Computed values

Calculations on an interstitial O2 molecule in a-InGaZnO of composition In:Ga:Zn = 4:2:3 with HSE06 (relaxed in HSE06) (remark: a learned potential made the glass; not checked against measurements, and a related check on crystals missed) yield a standard deviation over sites beside voids of the effective correlation energy U of 0.16 eV.
Calculations on an interstitial O2 molecule in amorphous In-Zn oxide (In:Zn = 5:1) with DD-PBE0 (remark: a learned potential made the glass; not checked against measurements, and a related check on crystals missed) yield a standard deviation over sites beside voids of the effective correlation energy U of 0.39 eV.
With DD-PBE0, we obtain for an interstitial O2 molecule in a-InGaZnO of composition In:Ga:Zn = 5:1:6 (remark: a learned potential made the glass; not checked against measurements, and a related check on crystals missed) a standard deviation over sites beside voids of the effective correlation energy U of 0.34 eV.
With DFT (r2SCAN), we obtain for an interstitial O2 molecule in amorphous In-Zn oxide (In:Zn = 2:1) (remark: a learned potential made the glass; not checked against measurements, and a related check on crystals missed) a standard deviation over sites beside voids of the effective correlation energy U of 0.44 eV.
With HSE06 (relaxed in HSE06), we obtain for an interstitial O2 molecule in a-InGaZnO of composition In:Ga:Zn = 1:1:2 (remark: a learned potential made the glass; not checked against measurements, and a related check on crystals missed) a standard deviation over sites beside voids of the effective correlation energy U of 0.40 eV.
Calculations on an interstitial O2 molecule in amorphous In-Zn oxide (In:Zn = 1:5) with DFT (r2SCAN) (remark: a learned potential made the glass; not checked against measurements, and a related check on crystals missed; the sites that gave a value needn't be typical) yield a standard deviation over sites beside voids of the effective correlation energy U of 0.65 eV.
With DFT (r2SCAN), we obtain for O2 as a molecular interstitial in an amorphous Ga2O3 matrix (remark: a learned potential made the glass; not checked against measurements, and a related check on crystals missed) a standard deviation over sites beside voids of the effective correlation energy U of 0.66 eV.
Calculations on an interstitial O2 molecule in a-InGaZnO of composition In:Ga:Zn = 1:3:6 with DFT (r2SCAN) (remark: a learned potential made the glass; not checked against measurements, and a related check on crystals missed) yield a standard deviation over sites beside voids of the effective correlation energy U of 0.37 eV.
With DFT (r2SCAN), we obtain for an interstitial O2 molecule in a-InGaZnO of composition In:Ga:Zn = 2:1:1 (remark: a learned potential made the glass; not checked against measurements, and a related check on crystals missed) a standard deviation over sites beside voids of the effective correlation energy U of 0.48 eV.
With DFT (r2SCAN), we obtain for an interstitial O2 molecule in a-InGaZnO of composition In:Ga:Zn = 1:1:4 (remark: a learned potential made the glass; not checked against measurements, and a related check on crystals missed) a standard deviation over sites beside voids of the effective correlation energy U of 0.22 eV.
With hybrid DFT (HSE06), we obtain for an interstitial O2 molecule in a-InGaZnO of composition In:Ga:Zn = 2:3:1 (remark: a learned potential made the glass; not checked against measurements, and a related check on crystals missed) a standard deviation over sites beside voids of the effective correlation energy U of 0.38 eV.